Formula & Case & Method & Remark & Harmonic wavenumber [cm-1] \\
\hline
α-cristobalite SiO2(101) with 4.9 single silanols per nm² & band of the O-H stretch of weakly hydrogen-bonded OH bonded to Al and Si (one mode per cell) at the reacting site before the step Al-O-H* + HfCl4 → Al-O-HfCl3* + HCl (earlier: AlMe3 monomer binds at O-H and loses Me as CH4, then H2O replaces the grafted group's Me with OH, releasing CH4 (twice)), 1.6 nm² cell & DFT-PBEsol & such values missed their lab check in r2SCAN+rVV10 & 3304 \\